monoclinic Mg₃CdZn₂Se₆ (Cm)
functional: GGA-PBEsol
atomic volume: 25.2 Å³/atom